Calculated properties

When Ta3Sb in No. 123 is calculated with r²SCAN, the permittivity at 633 nm (ε1) is 2.8 and the permittivity at 633 nm (ε2) is 25.

We ran r²SCAN on Y4ZnIn3 in P4/mmm and found that its permittivity at 633 nm (ε1) is -1.5 and its permittivity at 633 nm (ε2) is 24.

We ran r²SCAN on Y4CO2N in No. 139 and found that its permittivity at 633 nm (ε1) is 3.4 and its permittivity at 633 nm (ε2) is 5.3.

We ran r²SCAN on Ag4Au3 in No. 12 and found that its permittivity at 633 nm (ε1) is -16 and its permittivity at 633 nm (ε2) is 3.5.

We ran r²SCAN on Mg2RhAg2 in No. 65 and found that its permittivity at 633 nm (ε1) is -11 and its permittivity at 633 nm (ε2) is 13.

When Ni5CuAl4 in No. 123 is calculated with r²SCAN, the permittivity at 633 nm (ε1) is -5.0 and the permittivity at 633 nm (ε2) is 11.

When Ca6IrAu in No. 163 is calculated with r²SCAN, the permittivity at 633 nm (ε1) is -7.0 and the permittivity at 633 nm (ε2) is 7.7.

When Hf3TaC4 in No. 65 is calculated with r²SCAN, the permittivity at 633 nm (ε1) is 7.9 and the permittivity at 633 nm (ε2) is 7.8.

When TmAgGe in P-62m is calculated with r²SCAN, the permittivity at 633 nm (ε1) is 7.8 and the permittivity at 633 nm (ε2) is 19.

When Y3Ag2Zn9 in No. 71 is calculated with r²SCAN, the permittivity at 633 nm (ε1) is -10 and the permittivity at 633 nm (ε2) is 18.

We ran r²SCAN on CaSn5 in No. 191 and found that its permittivity at 633 nm (ε1) is -29 and its permittivity at 633 nm (ε2) is 26.

We ran r²SCAN on Ti4NbRu5 in No. 123 and found that its permittivity at 633 nm (ε1) is 22 and its permittivity at 633 nm (ε2) is 34.